Calculated properties

crystal & system & method & remark & average DOS within approximately ±0.4 eV of the Fermi level [states/eV per atom] \\
\hline
fluorite-type Al2Cu & neutral Al vacancy (VAl), 48-atom supercell & r²SCAN & doubtful & 0.326 \\